Calculated properties

crystal & system & theory & d_min(C–O), q = +4 [angstrom] & d_min(C–O), q = +2 [angstrom] & d_min(C–O), q = 0 [angstrom] \\
\hline
baddeleyite (zirconium dioxide) & interstitial C & DD-RSH-CAM & 1.26 & 1.29 & 1.42 \\